1. Si3H8* dissociation to SiH3SiH2SiH2* + H* over Br-precovered (8.8 nm⁻²), Si-terminated C54-TiSi2(111), slab area 1.36 × 10⁻¹⁴ cm² per cell: harmonic transition-state theory on r²SCAN+rVV10//rev-vdW-DF2 (remark: the same calculation in rev-vdW-DF2 missed its lab check on clean surfaces' barriers; the surface itself rearranges; the layer rearranges into a lower form than its reference; it may split as it lands; the layer has a lower arrangement that the search missed; counts from the reactant's rearranged layer; the top may be too high, as its layer is in a higher form than the reactant's; the search may have missed a lower arrangement of the layer; may include a further rebuilding of the surface; the layer is metastable) log10 of the forward rate constant in s⁻¹ (200 °C) -12.8, log10 of the forward rate constant in s⁻¹ (300 °C) -8.5, log10 of the forward rate constant in s⁻¹ (400 °C) -5.5
2. the reaction AlClI* → AlCl* + I* on Al/Cu-terminated θ-CuAl2(101): harmonic transition-state theory on optB88-vdW//rev-vdW-DF2 (remark: the same calculation in rev-vdW-DF2 missed its lab check on barriers) log10 of the forward rate constant in s⁻¹ (200 °C) 9.6, log10 of the forward rate constant in s⁻¹ (300 °C) 10.1, log10 of the forward rate constant in s⁻¹ (400 °C) 10.5, log10 of the backward rate constant in s⁻¹ (300 °C, per site at unit coverages) 8.9
3. conversion of surface-bound H2O to surface-bound OH and one H adatom on Mo(110) with acac preadsorbed at an areal density of 2.3 nm⁻², 1.75 nm² cell, acac: acetylacetonate: harmonic transition-state theory on RPBE//rev-vdW-DF2 (remark: the layer has a lower arrangement that the search missed; the barrier may be too high, as the path starts above the reactants' lowest state) log10 of the forward rate constant in s⁻¹ (200 °C) 5.3, log10 of the forward rate constant in s⁻¹ (300 °C) 6.7, log10 of the forward rate constant in s⁻¹ (400 °C) 7.7
4. reaction Ru(EtCp)2* → Ru(cyclo[C(CH2CH3)CCHCHCH])(EtCp)* + H* on Ru(10-15): harmonic transition-state theory on r²SCAN+rVV10//rev-vdW-DF2 (remark: the same calculation in rev-vdW-DF2 missed its lab check on barriers; an adsorbate's ring lies on the surface, and has nearly left its metal; the barrier may be too low, as DFT didn't follow the whole path) log10 of the forward rate constant in s⁻¹ (200 °C) 6.3, log10 of the forward rate constant in s⁻¹ (300 °C) 7.4, log10 of the forward rate constant in s⁻¹ (400 °C) 8.2, log10 of the backward rate constant in s⁻¹ (300 °C, per site at unit coverages) -13.3